DFT results

Calculations on the (230) surface of Cu2HgSiSe4 in Pmn21 (ending in half a plane of Cu4Hg2Si2Se6 over Se) with r²SCAN yield a surface energy of 0.3 J/m2.
With r²SCAN, we obtain for YNiC₂(100) surface in Amm2 (outermost layer a half-occupied layer of Y, subsurface NiC₂) a surface energy of 2.0 J/m2.
With r²SCAN, we obtain for LaCrGe₃(0001) surface in P6₃/mmc (outermost layer a half-occupied layer of Cr, subsurface LaGe₃ and Cr) a surface energy of 1.0 J/m2.
With r²SCAN, we obtain for DyNi₂P₂(001) surface in I4/mmm (outermost layer a half-occupied layer of Dy, subsurface P) a surface energy of 1.5 J/m2.
Calculations on the (100) surface of AgCu2TaS4 in P-42m (ending in half a plane of Cu over 2 S) with r²SCAN yield a surface energy of 0.5 J/m2.
With r²SCAN+U+rVV10, we obtain for Rb₃V₂Br₉(101̄1) surface in P6₃/mmc (outermost layer Br, subsurface Rb) a surface energy of 0.2 J/m2.
With r²SCAN, we obtain for Ba₂P₂O₇(101) surface in Pnma (outermost layer Ba, subsurface BaO₂ and PO₃) a surface energy of 0.7 J/m2.
Calculations on the (0001) surface of Ba2NF in R-3m (ending in half a plane of F over Ba) with r²SCAN yield a surface energy of 0.4 J/m2.
With r²SCAN+rVV10, we obtain for In₂SiS₃(010) surface in P1̄ (outermost layer In, subsurface InS₂) a surface energy of 0.2 J/m2.
Calculations on HgSnS(001) surface in P2₁/m (outermost layer Hg, subsurface S) with r²SCAN+rVV10 yield a surface energy of 0.3 J/m2.
With r²SCAN, we obtain for Ti(AsO₄)F(101) surface in C2/c (outermost layer 0.5 F (out of TiAsF), subsurface O, O, TiAsF₀.₅ (out of TiAsF) and O) a surface energy of 0.9 J/m2.
Calculations on Sr₂P₄O₁₂·6H₂O(100) surface in P1̄ (outermost layer Sr, subsurface O) with r²SCAN yield a surface energy of 0.4 J/m2.